Simulation summary

r2SCAN run on Mg30CuYO32 in P4/mmm, No. 123 finished: electron occupation of the 4d subshell per yttrium atom = 1.4, centre of gravity of the occupied Y 4d states with respect to the top of the valence band = -6.65 eV, electron occupation of the 3d subshell per copper atom = 9.9, centre of gravity of the occupied Cu 3d states with respect to the top of the valence band = -0.62 eV, electron occupation of the 2p subshell per oxygen atom = 5.5, centre of gravity of the occupied O 2p states with respect to the top of the valence band = -5.41 eV
r2SCAN run on MoNb in P4/nmm, No. 129 finished: electron occupation of the 4d subshell per niobium atom = 4.2, occupied Nb 4d band center relative to the Fermi level = -2.01 eV, electron occupation of the 4d subshell per molybdenum atom = 5.2, occupied Mo 4d band center relative to the Fermi level = -2.24 eV
r2SCAN run on Ni4Sc3Ge2Si2 in Immm, No. 71 finished: electron occupation of the 4p subshell per germanium atom = 3.3, occupied Ge 4p band center relative to the Fermi level = -3.67 eV, electron occupation of the 3p subshell per silicon atom = 3.2, occupied Si 3p band center relative to the Fermi level = -3.11 eV
r2SCAN run on In3Al2F9 in R-3c finished: electron occupation of the 2p subshell per fluorine atom = 5.6, centre of gravity of the occupied F 2p states with respect to the top of the valence band = -4.18 eV
r2SCAN run on Rb2Na4P6O18·6H2O in P-1, No. 2 finished: electron occupation of the 4p subshell per rubidium atom = 6.0, centre of gravity of the occupied Rb 4p states with respect to the top of the valence band = -7.93 eV, electron occupation of the 1s subshell per hydrogen atom = 0.4, centre of gravity of the occupied H 1s states with respect to the top of the valence band = -6.04 eV, electron occupation of the 3p subshell per phosphorus atom = 1.2, centre of gravity of the occupied P 3p states with respect to the top of the valence band = -5.22 eV
r2SCAN+rVV10 run on AuNaBr4 in P2_1/c, No. 14 finished: electron occupation of the 5d subshell per gold atom = 9.2, centre of gravity of the occupied Au 5d states with respect to the top of the valence band = -3.65 eV, electron occupation of the 4p subshell per bromine atom = 5.4, centre of gravity of the occupied Br 4p states with respect to the top of the valence band = -1.51 eV
r2SCAN run on filled skutterudite Pt4UGe12 finished: electron occupation of the 6d subshell per uranium atom = 2.4, occupied U 6d band center relative to the Fermi level = -3.30 eV, electron occupation of the 5f subshell per uranium atom = 3.1, occupied U 5f band center relative to the Fermi level = -0.69 eV, electron occupation of the 5d subshell per platinum atom = 8.9, occupied Pt 5d band center relative to the Fermi level = -3.96 eV
r2SCAN run on Ba5SrAg3 in C2/m finished: electron occupation of the 5p subshell per barium atom = 6.0, occupied Ba 5p band center relative to the Fermi level = -14.69 eV, electron occupation of the 4d subshell per silver atom = 9.9, occupied Ag 4d band center relative to the Fermi level = -5.03 eV